{"formula": "orthorhombic Mo8TaTi3", "sg": "#71", "case": "(001) slab, 9.5 Å thick film", "xc": "r2SCAN", "density of states within about 0.2 eV of the Fermi level [states/eV per atom]": 0.954}
{"formula": "hexagonal SnIn2Ni6Sb", "sg": "#187", "case": "(11-20) slab, 6.2 Å thick film", "xc": "HSE06", "density of states within about 0.2 eV of the Fermi level [states/eV per atom]": 0.388}